{"compound": "Ta₄Nb₄SiCN₄", "space_group": "C222, #21", "method": "MACE-MPA-0 (machine-learned potential)", "volume [Å3/atom]": 13.0}
{"compound": "rubidium potassium copper sulfide (RbKCu₆S₄)", "space_group": "Cm, #8", "method": "PET-MAD-S 1.6 (machine-learned potential)", "volume [Å3/atom]": 18.3}
{"compound": "WSO₂", "space_group": "P4/mmm, #123", "method": "r2SCAN meta-GGA", "volume [Å3/atom]": 17.0}
{"compound": "Al4AsP3", "space_group": "P-43m", "method": "PET-MAD-S 1.6+D3(BJ) (machine-learned potential)", "volume [Å3/atom]": 20.8}
{"compound": "HfGe2SiO8", "space_group": "P2/m", "method": "DFT (PBEsol)", "volume [Å3/atom]": 9.7}
{"compound": "Sr-Pd-Pb compound Sr₄PdPb", "space_group": "Pmn2₁, #31", "method": "PET-OMat-S (machine-learned potential)", "volume [Å3/atom]": 37.4}
{"compound": "zirconium hafnium nitride (ZrHf₅N₆)", "space_group": "C2/m, #12", "method": "DFT (PBE)", "volume [Å3/atom]": 11.7}
{"compound": "WTeMo₂O₁₂", "space_group": "Imm2, #44", "method": "PET-MAD-S 1.6 (machine-learned potential)", "volume [Å3/atom]": 13.7}